{"formula": "Pr3Re2O9", "sg": "P-1", "xc": "DFT-r2SCAN", "energy of formation [eV/atom]": -2.8}